Simulation summary

Calculations on rock salt AgBr [Fm-3m] with RPBE yield a zone-center transverse-optic mode frequency ωTO of 44.2 cm-1. Experimentally, it has a zone-centre TO phonon of 79 cm⁻¹ (NaCl type).

Calculations on rock salt CaS with r2SCAN+D4 yield a zone-center transverse-optic mode frequency ωTO of 233 cm-1. Experiment gives it a zone-centre TO phonon of 229 cm⁻¹.